According to the study of adsorption in HSE06 (starting from r2SCAN's structures), the (10-1) surface of ScTi5N6 (space group C2/m) has a ΔE_H* (HSE06) of 0.20 eV.
According to HSE06 hybrid DFT, Rb2SiP2 (space group Ibam) has a net magnetic moment μ of 0.0 μ_B/atom.
According to G₀W₀@r2SCAN, α-germanium(II) telluride (space group R3m) has a calculated G₀W₀ quasiparticle band gap of 0.75 eV. When it is measured, the optical gap is 0.8 eV (crystalline, approximate absorption edge, probably Burstein-shifted above the true gap).
At the r2SCAN meta-GGA level, RbZn4P3 (space group P4/mmm) shows an enthalpy of formation of -0.4 eV atom⁻¹.
At the r2SCAN meta-GGA level, CsCl-type RuGa shows a mean energy for a set of vacant lattice sites of 0.91 eV.
According to r2SCAN, against HSE06's band edges, Nb on Sn's site in Sn3GeO8 (space group Immm) has a donor depth below Ec of 0.58 eV and a min(ET − EV, EC − ET) for the deepest defect level of 0.58 eV.
According to HSEsol, Be8Si8BiSb15 (space group C2) has an enthalpy of formation of 0.0 eV atom⁻¹.
According to r2SCAN meta-GGA, the (001) surface of InNbO4 (space group C2/m) (slab: large) has an energy of adsorption of H2O (r²SCAN meta-GGA) of -0.64 eV, an energy of adsorption of NH3 (r²SCAN meta-GGA) of -0.77 eV and an E_ads(H2O) − E_ads(NH3) (r2SCAN) of 0.14 eV.
At the HSE06 hybrid DFT level, NaCa8SmTi10Si10O50 (space group P1) (remark: 4f levels left out) shows a calculated E_gap of 4.7 eV.
According to r2SCAN+rVV10, CsAsSe3 (space group P2_1/c) has a calculated E_gap of 1.6 eV.
At the r2SCAN meta-GGA level, the (10-10) surface of zirconium(III) nitride (ZrN) (space group P6_3/mmc) shows an Ead of F using r²SCAN of -3.097 eV.
At the r2SCAN+rVV10 level, scandium thiophosphate (ScPS4) (space group P-1) shows a smallest vertical gap to the next band up among states near the conduction band edge of 0.52 eV, a smallest principal value of the conduction-band effective mass tensor of 0.81 m₀, an effective electron mass mn* in the direction of largest mass of 5.08 m₀, a splitting between the spin-up and spin-down conduction band minima of 0.00 eV, an interband spacing to the next-higher band at the electron band edge of 0.70 eV and a closest approach in energy of the top valence band to the next lower band around the VBM of 0.01 eV.